Task: estimate the HISS result for interstitial H near the interface of amorphous ZrO2 on amorphous Al2O3 (0.3 Å into the amorphous Al2O3 from interface 2, bonded to 1 O at charge +1, bonded to 2 Zr at charge -1) (remark: one site in one model; a metastable level in HSE06; the H stays a proton, with its electrons on the stack's own atoms; the same calculation in HSE06 missed its lab check).
Answer: E(0/-1) − E_V, with E_V of amorphous ZrO2 2.92 eV